C2As2F12N2Te4 (P2_1/c), under an applied pressure of 8 GPa; DSH; calculated lowest direct bandgap: 2.228 eV
Mg4HgSe2Te3 (R3m), +1.6% [11-20] uniaxial strain, lateral dimensions fixed; r2SCAN; hole effective mass (harmonic mean over directions): 0.291 m0; E_strained − E_unstrained: 1.595 meV atom⁻¹; axial stress under uniaxial loading (tensile positive): 1.034 GPa
Mg5CoS6 (C2/m); PBEsol+DMFT; long-time d-shell moment in the paramagnet (maximum over sites): 2.889 μ_B; max. d-shell μ_inst: 2.914 μ_B
2H-ScCuO2 (P63/mmc), +1.5% uniaxial strain along [0001], other dimensions held; GLLB-SC; me*: 0.72 m0
Cu6SnGe (P4/mmm); HSE06; formation enthalpy: 0.00 eV atom⁻¹
TiHfSiGe (P2_1/m), +0.8% (001) biaxial strain; r2SCAN; density of states within about 0.2 eV of the Fermi energy: 0.367 states/eV per atom; E_strained − E_unstrained: 1.647 meV atom⁻¹; average in-plane normal stress (+ tensile, − compressive): 2.033 GPa
SnPbCd2Br4I4 (P-1); LDA; me*: 0.33 m0
KFe2Se2 (I4/mmm); PBEsol; theoretical density: 5.166 g/cm^3; average nearest-neighbour interatomic distance: 2.619 Å; length of lattice vector a: 3.680 Å; unit cell dimension c: 14.65 Å; average distance from the K site to its 12 nearest neighbors: 3.437 Å
Mg2PbS3 (P-3m1); r2SCAN; V/N: 20.4 Å³ per atom
Fe2PbCl6 (P-31m); MACE-MPA-0 (machine-learned potential); formation enthalpy: -0.97 eV atom⁻¹
Al2GaPAs2 (Imm2); PBEsol; theoretical density: 3.836 g/cm^3; average nearest-neighbour interatomic distance: 2.397 Å; length of lattice vector a: 3.960 Å; b-axis lattice constant: 11.88 Å; unit cell dimension c: 5.603 Å; average distance from the Al site to its 4 nearest neighbors: 2.430 Å
Ge3Bi2Te6 (R-3m), +3.6% shear deformation between [1-100] and [0001]; LDA; me*: 0.10 m0
Ru2CaBa3O9 (P-3m1); SCAN (remark: doubtful: it includes the strain energy of another functional's geometry); formation enthalpy: -2.37 eV atom⁻¹
Co2NiAl5 (R-3m), at 1.5 GPa; PBEsol; V/N: 13.4 Å³ per atom
Ti3MoAl2 (P-3m1), -1.5% uniaxial strain along [0001]; PET-OMAD-S (machine-learned potential); E_strained − E_unstrained: 2.427 meV atom⁻¹; axial stress under uniaxial loading (tensile positive): -3.310 GPa
Bi2RuFeO6 (R-3m); PBEsol+U; magnetic moment: 0.60 Bohr magnetons per atom